Formula	Symmetry	System	Functional	Remark	Result
cubic indium sesquioxide	-	C_O-F_O pair, q = +1	DFT (r2SCAN)	such values missed their lab check	initial-state O 1s core-level binding-energy shift relative to the perfect crystal (single atom 5.4 Å from the defect center, lower value of the 2 inequivalent sites at that distance) 0.60 eV; initial-state O 1s core-level binding energy shift relative to the pristine crystal for an atom 5.4 Å from the defect center (higher value of 2 inequivalent site types at that distance) 0.70 eV; initial-state O 1s core-level binding energy shift relative to the pristine crystal for an atom 5.5 Å from the defect center 0.53 eV
β-Ga2O3	C2/m	C on O's site next to F on O's site, charge -1, on the O site with 4 Ga at 1.87 to 2.07 Å and the O site with 3 Ga at 1.84 to 1.94 Å	DFT (r2SCAN)	such values missed their lab check	initial-state O 1s core-level binding-energy shift relative to the perfect crystal, averaged over 2 atoms 2.6 Å from the defect center -1.05 eV; initial-state O 1s core-level binding-energy shift relative to the perfect crystal, averaged over 2 atoms 2.7 Å from the defect center -0.55 eV; initial-state O 1s core-level binding-energy shift relative to the perfect crystal, averaged over 2 atoms 3.7 Å from the defect center -0.02 eV; initial-state O 1s core-level binding-energy shift relative to the perfect crystal, averaged over 2 atoms 3.8 Å from the defect center -0.29 eV; initial-state O 1s core-level binding-energy shift relative to the perfect crystal, averaged over 2 atoms 3.9 Å from the defect center -0.58 eV; initial-state O 1s core-level binding energy shift relative to the pristine crystal for an atom 4.3 Å from the defect center -0.08 eV
monoclinic hafnium dioxide	-	C_O-H_i pair, +3 charge state, on the oxygen site with 3 hafnium neighbors between 2.04 and 2.14 Å	DFT (r2SCAN)	such values missed their lab check	initial-state O 1s core-level binding-energy shift relative to the perfect crystal (single atom 1.9 Å from the defect center, lower value of the 2 inequivalent sites at that distance) 2.36 eV; initial-state O 1s core-level binding energy shift relative to the pristine crystal for an atom 1.9 Å from the defect center (higher value of 2 inequivalent site types at that distance) 2.67 eV; initial-state O 1s core-level binding energy shift relative to the pristine crystal for an atom 2.4 Å from the defect center 0.81 eV; initial-state O 1s core-level binding energy shift relative to the pristine crystal for an atom 2.5 Å from the defect center 0.57 eV; initial-state O 1s core-level binding energy shift relative to the pristine crystal for an atom 2.8 Å from the defect center 0.46 eV; initial-state O 1s core-level binding-energy shift relative to the perfect crystal, averaged over 2 atoms 2.9 Å from the defect center 0.62 eV
quartz (silicon dioxide)	P3_221, #154	Mg_Si-Mg_Si pair, q = -2	DFT (r2SCAN)	such values missed their lab check	initial-state O 1s core-level binding energy shift relative to the pristine crystal for an atom 3.3 Å from the defect center -3.51 eV; initial-state Si 2p core-level binding energy shift relative to the pristine crystal for an atom 3.4 Å from the defect center -2.41 eV; initial-state Si 2p core-level binding energy shift relative to the pristine crystal for an atom 3.5 Å from the defect center -1.23 eV; initial-state O 1s core-level binding energy shift relative to the pristine crystal for an atom 3.5 Å from the defect center -1.45 eV; initial-state Si 2p core-level binding energy shift relative to the pristine crystal for an atom 3.6 Å from the defect center -1.67 eV; initial-state Si 2p core-level binding energy shift relative to the pristine crystal for an atom 3.8 Å from the defect center -2.33 eV
ordered Hf0.5Zr0.5O2	Pc, #7	Si_Hf-H_i pair, defect with net charge -1 in the polar orthorhombic polymorph, (001) planes occupied alternately by hafnium and zirconium	DFT (r2SCAN)	such values missed their lab check	initial-state O 1s core-level binding-energy shift relative to the perfect crystal (single atom 2.0 Å from the defect center, lower value of the 2 inequivalent sites at that distance) 0.41 eV; initial-state O 1s core-level binding energy shift relative to the pristine crystal for an atom 2.0 Å from the defect center (higher value of 2 inequivalent site types at that distance) 0.56 eV; initial-state O 1s core-level binding energy shift relative to the pristine crystal for an atom 2.1 Å from the defect center 0.51 eV; initial-state O 1s core-level binding energy shift relative to the pristine crystal for an atom 2.4 Å from the defect center -0.77 eV; initial-state O 1s core-level binding-energy shift relative to the perfect crystal (single atom 2.5 Å from the defect center, lower value of the 2 inequivalent sites at that distance) -0.80 eV; initial-state O 1s core-level binding energy shift relative to the pristine crystal for an atom 2.5 Å from the defect center (higher value of 2 inequivalent site types at that distance) -0.58 eV
monoclinic ZrO2	P21/c	Ca on Zr's site, charge -2	DFT (r2SCAN)	such values missed their lab check	initial-state O 1s core-level binding-energy shift relative to the perfect crystal (single atom 2.2 Å from the defect center, lower value of the 2 inequivalent sites at that distance) -0.91 eV; initial-state O 1s core-level binding energy shift relative to the pristine crystal for an atom 2.2 Å from the defect center (higher value of 2 inequivalent site types at that distance) -0.81 eV; initial-state O 1s core-level binding-energy shift relative to the perfect crystal, averaged over 2 atoms 2.3 Å from the defect center -0.72 eV; O 1s BE(defective) − BE(pristine), initial state only, 2-atom mean for the lower-valued of 2 kinds of site at 2.4 Å from the defect centre -0.74 eV; initial-state O 1s core-level binding energy shift relative to the pristine crystal for an atom 2.4 Å from the defect center (higher value of 2 inequivalent site types at that distance) -0.57 eV; initial-state O 1s core-level binding energy shift relative to the pristine crystal for an atom 3.6 Å from the defect center -0.35 eV
InGaZnO4	P2/m	Sn on In's site next to Zn on Ga's site, Ga and Zn ordered in rows, charge 0, on the In site with 6 O at 2.17 to 2.23 Å	DFT (r2SCAN)	such values missed their lab check	initial-state O 1s core-level binding energy shift relative to the pristine crystal for an atom 4.0 Å from the defect center -0.58 eV
α-aluminium oxide	-	O_i-O_i pair, q = -2	DFT (r2SCAN)	such values missed their lab check	initial-state O 1s core-level binding-energy shift relative to the perfect crystal (single atom 1.3 Å from the defect center, lower value of the 2 inequivalent sites at that distance) -2.13 eV; initial-state O 1s core-level binding energy shift relative to the pristine crystal for an atom 1.3 Å from the defect center (higher value of 2 inequivalent site types at that distance) -2.04 eV; initial-state O 1s core-level binding energy shift relative to the pristine crystal for an atom 1.5 Å from the defect center 1.31 eV; initial-state O 1s core-level binding energy shift relative to the pristine crystal for an atom 2.6 Å from the defect center -1.31 eV; initial-state O 1s core-level binding energy shift relative to the pristine crystal for an atom 2.8 Å from the defect center -0.92 eV; initial-state O 1s core-level binding energy shift relative to the pristine crystal for an atom 2.9 Å from the defect center 1.36 eV
wurtzite zinc(II) oxide	-	S_O-V_O pair, q = 0	DFT (r2SCAN)	such values missed their lab check	initial-state O 1s core-level binding-energy shift relative to the perfect crystal, averaged over 2 atoms 2.8 Å from the defect center -0.04 eV; initial-state O 1s core-level binding-energy shift relative to the perfect crystal, averaged over 2 atoms 3.5 Å from the defect center 0.02 eV; initial-state O 1s core-level binding energy shift relative to the pristine crystal for an atom 3.9 Å from the defect center 0.06 eV; initial-state O 1s core-level binding energy shift relative to the pristine crystal for an atom 4.1 Å from the defect center -0.06 eV; initial-state O 1s core-level binding energy shift relative to the pristine crystal for an atom 4.2 Å from the defect center -0.05 eV; initial-state O 1s core-level binding-energy shift relative to the perfect crystal, averaged over 2 atoms 4.5 Å from the defect center 0.03 eV
rutile SnO2	P42/mnm	As on Sn's site, charge +1	DFT (r2SCAN)	such values missed their lab check	O 1s BE(defective) − BE(pristine), initial state only, 2-atom mean for the lower-valued of 2 kinds of site at 1.9 Å from the defect centre 0.74 eV; mean O 1s BE shift vs. defect-free bulk in the initial-state approximation (4 atoms 1.9 Å from the defect centre, higher-valued of 2 groups at this distance) 0.86 eV; initial-state O 1s core-level binding-energy shift relative to the perfect crystal, averaged over 4 atoms 3.6 Å from the defect center 0.29 eV
cubic Y2O3	Ia-3	Si on Y's site next to interstitial O, charge +1, on the Y site with 6 O at 2.25 to 2.33 Å	DFT (r2SCAN)	such values missed their lab check	initial-state O 1s core-level binding energy shift relative to the pristine crystal for an atom 0.9 Å from the defect center 3.51 eV; initial-state O 1s core-level binding energy shift relative to the pristine crystal for an atom 1.9 Å from the defect center 1.35 eV; initial-state O 1s core-level binding energy shift relative to the pristine crystal for an atom 2.0 Å from the defect center 1.37 eV; initial-state O 1s core-level binding energy shift relative to the pristine crystal for an atom 2.1 Å from the defect center 2.85 eV; initial-state O 1s core-level binding energy shift relative to the pristine crystal for an atom 2.3 Å from the defect center 1.26 eV; initial-state O 1s core-level binding energy shift relative to the pristine crystal for an atom 2.8 Å from the defect center -0.29 eV
rutile GeO2	P42/mnm	Al on Ge's site next to a vacancy of O, charge -1	DFT (r2SCAN)	such values missed their lab check	initial-state O 1s core-level binding energy shift relative to the pristine crystal for an atom 3.6 Å from the defect center -0.64 eV
hexagonal La2O3	P-3m1	N on O's site next to a vacancy of La, charge +2, on the O site with 4 La at 2.37 to 2.45 Å	DFT (r2SCAN)	such values missed their lab check	initial-state O 1s core-level binding energy shift relative to the pristine crystal for an atom 1.6 Å from the defect center 3.81 eV; initial-state O 1s core-level binding energy shift relative to the pristine crystal for an atom 2.0 Å from the defect center 3.93 eV; initial-state O 1s core-level binding energy shift relative to the pristine crystal for an atom 3.0 Å from the defect center -0.14 eV; initial-state O 1s core-level binding energy shift relative to the pristine crystal for an atom 3.1 Å from the defect center -0.27 eV; initial-state O 1s core-level binding energy shift relative to the pristine crystal for an atom 3.3 Å from the defect center -0.08 eV; initial-state O 1s core-level binding energy shift relative to the pristine crystal for an atom 3.4 Å from the defect center 0.29 eV